First-principles data

With DFT-r2SCAN, we obtain for Ca2Pd3ZnAs4 in P-4m2 a real part ε_1 of the complex permittivity for 633 nm light of -1.5 and an imaginary relative permittivity (2nk) at 633 nm of 7.3. With DFT-r2SCAN, we obtain for Rh4Ir5 in Immm an abs. cross section per particle volume (small sphere in water, 400–700 nm) of 6.5 μm²/μm³ and an abs. cross section per particle volume (small sphere in water, 700–1350 nm) of 1.7 μm²/μm³.